Calculations on Zn3LiKO4 (space group Cm, No. 8) with HSE06 yield a theoretical smallest direct band-gap energy E_g,dir of 3.32 eV, a ρ of 4.55 g/cm³ and an energy relative to competing phases of -3 meV per atom.
Calculations on LiTaOF4 (space group Cc) with r2SCAN yield a theoretical smallest direct band-gap energy E_g,dir of 5.18 eV.